Computed values

With HSE12s, we obtain for rhombohedral Ag₆F₈Sr (R-3, #148) a calculated width of the largest electronic gap close to E_F of 2.618 eV and a calculated highest occupied to lowest unoccupied eigenvalue gap of 2.618 eV.
With HSE06+D3(BJ), we obtain for a cadmium-for-arsenic substitution in beta-arsenic telluride (1-in-14 replacement) (remark: doubtful: it includes the strain energy of another functional's geometry) a ΔE_sub of -0.63 eV.
With PET-OMat-S (machine-learned potential), we obtain for monoclinic Cr₃MnO₈ (Cm, #8) a bulk modulus B_0 of 131 GPa.
With MACE-MPA-0 (machine-learned potential), we obtain for an iron-for-nickel substitution in tetragonal Ga₂MnNiRh₄ (P4/mmm, #123) (1-in-4 replacement) a ΔE_sub of -0.45 eV.
Calculations on an antimony-for-vanadium substitution (12-fold site) in tetragonal Se₄V₅ (I4/m, #87) (1-in-15 replacement) with BEEF-vdW yield an electronic density of states near the Fermi level (within about 0.4 eV) of 0.795 states/eV per atom.
Calculations on La2Zn6SiGe (Amm2) with DFT (PBEsol) yield a formation enthalpy of -0.49 eV atom⁻¹.
With HSE06 hybrid DFT, we obtain for the neutral niobium vacancy in hexagonal LuN₂Nb (P6₃/mmc, #194) (32-atom supercell, referenced to the pure elements) (remark: doubtful: it includes the strain energy of another functional's geometry) a formation energy E_f of 5.84 eV.
Calculations on a bromine-for-chlorine substitution (site 2 of 2) in rhombohedral CaCl₆Na₂Pb (R3, #146) (1-in-18 replacement) with DD-r²SCANH yield a calculated width of the largest electronic gap close to E_F of 6.979 eV and a calculated highest occupied to lowest unoccupied eigenvalue gap of 6.979 eV.